Calculated properties

- amorphous 1:4:1 indium-gallium-zinc oxide, O atom (neighbours Ga at 1.86 Å (which has 4 O), Ga at 1.87 Å (4 O), Zn at 2.32 Å (5 O), In at 2.42 Å (4 O); 3.23 Å from the defect) at an O vacancy (charge 0; the missing O was bonded to 1 In and 1 Ga; nearest metals Ga at 1.6 Å, In at 1.7 Å, Ga at 2.8 Å, Zn at 3.0 Å and Ga at 3.7 Å): HSE06 ΔSCF on r2SCAN geometries (remark: not checked against measurements; a learned potential made the glass) O 1s BE shift vs. mean O BE of the defect-free film -0.26 eV
- a-InGaZnO4 (cooling rate 3 K/ps), O atom (neighbours Zn at 2.03 Å (which has 5 O), In at 2.11 Å (5 O), In at 2.19 Å (6 O), Zn at 2.21 Å (5 O)), defect-free, melt-quenched sample 5: HSE06 ΔSCF on r2SCAN geometries (remark: not checked against measurements; a learned potential made the glass) O 1s BE shift vs. mean O BE of the defect-free film -0.83 eV
- amorphous 4:2:3 indium-gallium-zinc oxide, O atom (neighbours Ga at 1.86 Å (which has 4 O), Ga at 1.94 Å (6 O), Zn at 1.98 Å (4 O), In at 2.40 Å (6 O); 3.49 Å from the defect) at interstitial H (charge -1; as H on metal; nearest metals Zn at 1.7 Å, In at 2.0 Å, Ga at 2.5 Å, Zn at 3.0 Å and In at 3.1 Å): LAK ΔSCF on r2SCAN geometries (remark: not checked against measurements; a learned potential made the glass; usually not the lowest form at this charge; includes a lasting rearrangement of the glass; without the cell's charged background, about 0.2 eV higher per unit of positive charge) O 1s BE shift vs. mean O BE of the defect-free film 0.34 eV
- HfO2 on SiO2 (both amorphous), O atom (bonded to 3 Hf at 2.04 to 2.09 Å; 2.2 Å from the defect's centre; 5.2 Å into the amorphous HfO2 from the interface) at an O vacancy (charge +1; spin moment 1 μB; 5.5 Å into the amorphous HfO2 from the interface) in a stack: PBEsol ΔSCF on HSE06 geometries (remark: atoms' shifts narrowly missed their lab check; one small model of the interface; the mean of any spin-split line) ΔEB(O 1s) referenced to the average line position inside the a-HfO2 layer without the defect 0.17 eV
- SiO2 on Si0.5Ge0.5(001) strained to Si, O atom (bonded to 2 Si at 1.61 to 1.68 Å with an angle of 134°; 3.3 Å from the defect's centre; 0.8 Å into the amorphous SiO2 from the interface) at a Si dangling bond (backed by two Si and one Ge) (charge -1; 0.5 Å into the Si0.5Ge0.5 from the interface) in a stack: HSE06 ΔSCF (remark: atoms' shifts narrowly missed their lab check; one small model of the interface; the alloy is an ordered stand-in) O 1s core-level shift (CLS) referenced to the same atom in the defect-free cell -0.56 eV
- alpha-quartz SiO2 (P3221), complex formed by Si-site C and Si-site Zr (C_Si–Zr_Si), charge 0, atom: O with 1 C at 1.36 Å and 1 Zr at 1.97 Å, 1.4 Å from the defect: HSE06 ΔSCF on r2SCAN geometries (remark: such values missed their lab check) O 1s core-level shift relative to the perfect crystal -0.48 eV
- amorphous La2O3 on amorphous SiO2, O atom (bonded to 3 La at 2.29 to 2.63 Å; 2.4 Å into the amorphous La2O3 from the interface) in a stack: HSE06 ΔSCF (remark: atoms' shifts narrowly missed their lab check; one small model of the interface) O 1s XPS peak shift towards higher binding energy from the average position inside the amorphous La2O3 0.01 eV
- HfO2/In-terminated InAs(001), O atom (bonded to 3 Hf at 2.13 to 2.40 Å and 1 In at 2.19 Å; 1.6 Å into the amorphous HfO2 from the interface) in a stack: HSE06 ΔSCF (remark: atoms' shifts narrowly missed their lab check; one small model of the interface) O 1s XPS peak shift towards higher binding energy from the average position inside the amorphous HfO2 0.12 eV